* Rb2AsF5 (space group Cmcm): r2SCAN meta-GGA distance to the next valence band 0.00 eV
* Ga2InZn2 (space group #139): r2SCAN meta-GGA shear modulus 27.9 GPa, Young's modulus 72.6 GPa, Poisson ratio 0.30, density 6.92 g/cm³, hydrostatic bulk modulus 61.0 GPa, universal anisotropy index 0.69
* GaY2Ge2 (space group #127): r2SCAN meta-GGA elastic constant (C11) 78.0 GPa, elastic constant (C12) 71.5 GPa, elastic constant (C13) 57.3 GPa, elastic constant (C33) 155 GPa, elastic constant (C44) 55.5 GPa, elastic constant (C66) 31.2 GPa
* CoPuSbH (space group #156): r2SCAN meta-GGA hole mass (in the ab plane) 2.0 m_e, hole mass (along c) 3.6 m_e
* Pt2Mn (space group #141): r2SCAN meta-GGA largest spin moment within a sphere 4.06 μB, best other order less best altermagnet -61 meV per magnetic atom
* TiAg2Li2S4 (space group #121): r2SCAN meta-GGA energy above hull 8 meV/atom, cohesive energy 3.89 eV/atom, density 3.55 g/cm³
* BaSiP2O8 (space group #12): r2SCAN meta-GGA shear modulus 61.6 GPa, Young's modulus 150 GPa, Poisson ratio 0.22, density 3.93 g/cm³, hydrostatic bulk modulus 77.7 GPa, universal anisotropy index 0.90
* SnBaRb2Sb2 (space group #26): r2SCAN+rVV10 field gradient Vzz (Ba) 12.6 ×10²¹ V/m², field gradient's asymmetry (Ba) 0.26, quadrupole coupling size (Ba) 72.1 MHz, highest NQR line (Ba) 36.4 MHz, field gradient Vzz (Sn) -14.4 ×10²¹ V/m², field gradient's asymmetry (Sn) 0.26
* InPtNiMg (space group #216): r2SCAN meta-GGA reflectance (450 nm) 50 %, reflectance (550 nm) 54 %, reflectance (633 nm) 48 %, reflectance (650 nm) 48 %
* AlTi2Sb3 (space group #115): r2SCAN meta-GGA states at Fermi level with spin-orbit coupling 0.44 per eV per atom
* VMg4N4 (space group #2): r2SCAN meta-GGA formation energy -1.00 eV/atom
* Cu5Zn2 (space group C2/c): r2SCAN meta-GGA electrons per atom (filled shells, Cu 3d) 9.8, band centre from the Fermi level (filled shells, Cu 3d) -3.19 eV, electrons per atom (filled shells, Zn 3d) 10, band centre from the Fermi level (filled shells, Zn 3d) -7.74 eV
* GaLi5O4 (space group #59): HSE06 hybrid DFT theoretical band gap 5.77 eV
* GaTi2ZrN (space group #123): r2SCAN meta-GGA shear modulus 73.3 GPa, Young's modulus 191 GPa, Poisson ratio 0.30, density 5.98 g/cm³, hydrostatic bulk modulus 161 GPa, universal anisotropy index 0.97
* Pt2Fe (space group #71): r2SCAN meta-GGA bulk modulus 230 GPa
* Al2CuCsBr8 (space group #147): r2SCAN+rVV10 energy above hull 24 meV/atom, cohesive energy 3.29 eV/atom, density 4.12 g/cm³